First-principles data

[r2SCAN-D4//ωB97X-D3(BJ)] gas-phase dissociative ionization e⁻ + ZnMe(NEt2) → ZnMe⁺ + NEt2 + 2 e⁻ (remark: not checked against measurements): thermodynamic threshold energy at 0 K = 10.32 eV
[r2SCAN-D4//ωB97X-D3(BJ)] the gas-phase dissociative ionization e⁻ + Hf(NMe2)4 → Hf(NMe2)3⁺ + NMe2 + 2 e⁻ (remark: not checked against measurements): thermodynamic threshold energy at 0 K = 9.09 eV
[r2SCAN-D4//ωB97X-D3(BJ)] electron-impact fragmentation of HN3 gas into the positive ion N2⁺ and the negative ion NH⁻, parent molecule: hydrazoic acid (remark: not checked against measurements): thermodynamic threshold energy at 0 K = 16.32 eV
[B2GP-PLYP-D3(BJ)//ωB97X-D3(BJ)] gas-phase dissociative ionization e⁻ + GaMe2(SiMe3) → GaMe(SiMe3) + CH3⁺ + 2 e⁻ (remark: not checked against measurements): thermodynamic threshold energy at 0 K = 12.83 eV
[CCSD(T)//ωB97X-D3(BJ)] gas-phase ion-pair formation e⁻ + SiEt(OMe) → SiEt⁺ + OCH3⁻ + e⁻ (remark: not checked against measurements): thermodynamic threshold energy at 0 K = 10.02 eV
[B2GP-PLYP-D3(BJ)//ωB97X-D3(BJ)] reaction BH2I(g) + e⁻ → BHI⁺(g) + H(g) + 2e⁻ (remark: not checked against measurements): thermodynamic threshold energy at 0 K = 11.57 eV
[ωB97M-V//ωB97X-D3(BJ)] dissociative attachment process e + SnF3Cl → Cl + SnF3⁻ in the gas phase (remark: not checked against measurements): thermodynamic threshold energy at 0 K = -0.59 eV
[PBE0-D3(BJ)//ωB97X-D3(BJ)] gas-phase electron-impact dissociative ionization SiF3(OAc) + e⁻ → OAc⁺ (rearranged) + SiF3 + 2e⁻ (remark: not checked against measurements): thermodynamic threshold energy at 0 K = 12.94 eV
[CCSD(T)//ωB97X-D3(BJ)] the gas-phase dissociative electron attachment e⁻ + VCl3I → VCl2I + Cl⁻ (remark: not checked against measurements; some of this molecule's thresholds have a large triples correction): thermodynamic threshold energy at 0 K = -0.24 eV
[r2SCAN-D4//ωB97X-D3(BJ)] gas-phase ion-pair formation e⁻ + NbF4(NHMe) → NbF3(NHMe)⁺ + F⁻ + e⁻ (remark: not checked against measurements): thermodynamic threshold energy at 0 K = 9.21 eV
[B2GP-PLYP-D3(BJ)//ωB97X-D3(BJ)] gas-phase ion-pair formation e⁻ + GeEtCl2 → GeCl2⁻ + C2H5⁺ + e⁻ (remark: not checked against measurements): thermodynamic threshold energy at 0 K = 7.84 eV
[PBE0-D3(BJ)//ωB97X-D3(BJ)] NCO⁻ formation from SbH2(NCO) by gas-phase DEA with loss of neutral SbH2 (remark: not checked against measurements): thermodynamic threshold energy at 0 K = -0.26 eV
[CCSD(T)//ωB97X-D3(BJ)] gas-phase dissociative ionization e⁻ + TaEt → Ta⁺ + C2H5 + 2 e⁻ (remark: not checked against measurements; an atom's spin-orbit lowering may be too small): thermodynamic threshold energy at 0 K = 9.92 eV
[ωB97M-V//ωB97X-D3(BJ)] the gas-phase ion-pair formation e⁻ + AlCl2(hfac) → AlCl(hfac)⁺ + Cl⁻ + e⁻, hfac: hexafluoroacetylacetonato (remark: not checked against measurements): thermodynamic threshold energy at 0 K = 8.23 eV
[ωB97M-V//ωB97X-D3(BJ)] gas-phase dissociative electron attachment e⁻ + AlMe2(CF3) → AlMe2⁻ + CF3 (remark: not checked against measurements): thermodynamic threshold energy at 0 K = 2.78 eV
[B2GP-PLYP-D3(BJ)//ωB97X-D3(BJ)] gas-phase electron-impact dissociative ionization RuCl3Br + e⁻ → Cl⁺ + RuCl2Br + 2e⁻ (remark: not checked against measurements; a ground state's spin is unsure): thermodynamic threshold energy at 0 K = 15.53 eV
[B2GP-PLYP-D3(BJ)//ωB97X-D3(BJ)] gas-phase dissociative electron attachment e⁻ + GaH(NMe2)2 → Ga(NMe2)2 + H⁻ (remark: not checked against measurements): thermodynamic threshold energy at 0 K = 2.92 eV
[PBE0-D3(BJ)//ωB97X-D3(BJ)] gas-phase dissociative attachment (e + W(OH)4 → OH + W(OH)3⁻) (remark: not checked against measurements): thermodynamic threshold energy at 0 K = 3.47 eV
[r2SCAN-D4//ωB97X-D3(BJ)] gas-phase ion-pair formation e⁻ + GaCl(OiPr) → Ga(OiPr)⁺ + Cl⁻ + e⁻ (remark: not checked against measurements): thermodynamic threshold energy at 0 K = 7.44 eV
[B2GP-PLYP-D3(BJ)//ωB97X-D3(BJ)] electron-impact fragmentation of Ir(OAc)2 gas into the positive ion Ir(OAc)⁺ and the negative ion OAc⁻ (remark: not checked against measurements): thermodynamic threshold energy at 0 K = 9.57 eV
[r2SCAN-D4//ωB97X-D3(BJ)] dissociative attachment process e + CHF2CF2 → H + C2F4⁻ in the gas phase, parent molecule: 1,1,2,2-tetrafluoroethyl radical (remark: not checked against measurements): thermodynamic threshold energy at 0 K = 2.12 eV
[r2SCAN-D4//ωB97X-D3(BJ)] gas-phase dissociative electron attachment e⁻ + HfCp2H2 → HfCpH2⁻ + Cp (remark: not checked against measurements; a ground state's spin is unsure): thermodynamic threshold energy at 0 K = 4.33 eV
[PBE0-D3(BJ)//ωB97X-D3(BJ)] the gas-phase dissociative ionization e⁻ + CH3Br → CH3⁺ + Br + 2 e⁻: thermodynamic threshold energy at 0 K = 12.93 eV
[B2GP-PLYP-D3(BJ)//ωB97X-D3(BJ)] gas-phase ion-pair formation e⁻ + GeMe3(NSi2H6) → GeMe2(NSi2H6)⁺ + CH3⁻ + e⁻ (remark: not checked against measurements): thermodynamic threshold energy at 0 K = 9.46 eV
[r2SCAN-D4//ωB97X-D3(BJ)] the gas-phase dissociative electron attachment e⁻ + SiHF2Br → SiHF2 + Br⁻ (remark: not checked against measurements): thermodynamic threshold energy at 0 K = 0.84 eV
[B2GP-PLYP-D3(BJ)//ωB97X-D3(BJ)] gas-phase dissociative electron attachment e⁻ + SnH3(NEt2) → SnH2(NEt2) + H⁻ (remark: not checked against measurements): thermodynamic threshold energy at 0 K = 2.41 eV
[ωB97M-V//ωB97X-D3(BJ)] the gas-phase dissociative ionization e⁻ + GaCl3(AsH3) → GaCl2(AsH3)⁺ + Cl + 2 e⁻ (remark: not checked against measurements): thermodynamic threshold energy at 0 K = 11.07 eV
[CCSD(T)//ωB97X-D3(BJ)] the gas-phase dissociative electron attachment e⁻ + SiH(OMe)2 → SiH(OMe) + OCH3⁻ (remark: not checked against measurements): thermodynamic threshold energy at 0 K = 1.79 eV
[PBE0-D3(BJ)//ωB97X-D3(BJ)] gas-phase dissociative ionization e⁻ + MoCp2(OH)2 → MoCp2(OH)⁺ + OH + 2 e⁻ (remark: not checked against measurements): thermodynamic threshold energy at 0 K = 8.48 eV
[ωB97M-V//ωB97X-D3(BJ)] gas-phase dissociative ionization e⁻ + Nb(NtBu)(NEt2) → Nb(NtBu) + NEt2⁺ (rearranged) + 2 e⁻ (remark: not checked against measurements; a ground state's spin is unsure): thermodynamic threshold energy at 0 K = 8.40 eV
[r2SCAN-D4//ωB97X-D3(BJ)] dissociative electron attachment to gas-phase IrCl yielding Cl⁻ and Ir (remark: not checked against measurements): thermodynamic threshold energy at 0 K = 0.14 eV
[PBE0-D3(BJ)//ωB97X-D3(BJ)] the gas-phase dissociative ionization e⁻ + Ru(CO)(CNMe) → Ru(CNMe) + CO⁺ + 2 e⁻, CNMe: methyl isocyanide (remark: not checked against measurements; a ground state's spin is unsure): thermodynamic threshold energy at 0 K = 16.01 eV